Calculated properties

Within HSE06, Ba6SiGeO2 (I-42m) (-3% [110] uniaxial strain) is found to have a calculated E_g of 0.23 eV.